Calculated properties

With DFT (LDA), we obtain for the P21/c monoclinic phase of Hf0.5Zr0.5O2 with Co dopants at 3.12% of cation sites and charge-neutralizing O vacancies at 1.56% of sites (relaxed lattice parameters and positions (zero stress), one Zr16Hf15CoO63 SQS, no configurational averaging) (remark: not checked against measurements; the gap is narrow, which makes responses unsure) a mean optical dielectric constant of 5.19. Calculations on the P21/c monoclinic phase of Hf0.75Zr0.25O2 with La dopants at 12.5% of cation sites and charge-neutralizing O vacancies at 3.12% of sites (relaxed lattice parameters and positions (zero stress), one Hf21Zr7La4O62 SQS, no configurational averaging) with r²SCAN+rVV10 (remark: not checked against measurements) yield a mean optical dielectric constant of 4.59. With r²SCAN+rVV10, we obtain for P21/c ZrO2 co-doped with 6.25% Y and 6.25% Ga on the cation sublattice, charge-compensated by vacancies on 3.12% of O sites (relaxed lattice parameters and positions (zero stress), one Zr28Y2Ga2O62 SQS, no configurational averaging) (remark: not checked against measurements) a mean optical dielectric constant of 4.73. Calculations on polar orthorhombic (space group No. 29) Hf0.5Zr0.5O2 co-substituted with Al (3.12% of cation sites) and Ga (3.12% of cation sites) plus compensating O-site vacancies (1.56% of O sites) (relaxed lattice parameters and positions (zero stress), one Hf15Zr15AlGaO63 SQS, no configurational averaging) with r²SCAN+rVV10 (remark: not checked against measurements) yield a mean optical dielectric constant of 4.81. With DFT (LDA), we obtain for tetragonal HfO2 (P42/nmc) (εxx = εyy = +3% referred to the polar phase's (011) plane, this phase's own lowest-energy orientation) (remark: not checked against measurements; the tetragonal cell is distorted, and is tetragonal only on average) a mean optical dielectric constant of 5.09. Calculations on P21/c Hf0.5Zr0.5O2 co-doped with 12.5% Y and 6.25% Ge on the cation sublattice, charge-compensated by vacancies on 3.12% of O sites (relaxed lattice parameters and positions (zero stress), one Hf13Zr13Y4Ge2O62 SQS, no configurational averaging) with DFT (LDA) (remark: not checked against measurements) yield a mean optical dielectric constant of 4.94. Calculations on tetragonal (P42/nmc) Hf0.5Zr0.5O2 (clamped to the polar phase's (101) plane at 0% biaxial strain, in its own lowest orientation, one quasi-random Hf16Zr16O64 cell) with DFT (LDA) (remark: not checked against measurements) yield a mean optical dielectric constant of 5.40. With DFT-r2SCAN, we obtain for the P21/c monoclinic phase of ZrO2 with Zn dopants at 3.12% of cation sites and charge-neutralizing O vacancies at 1.56% of sites (relaxed lattice parameters and positions (zero stress), one Zr31ZnO63 SQS, no configurational averaging) (remark: not checked against measurements) a mean optical dielectric constant of 4.81.